Simulation summary

| crystal | theory | calculated density [g/cm³] |
|---|---|---|
| CoCuO2 delafossite | r2SCAN+U | 6.54 |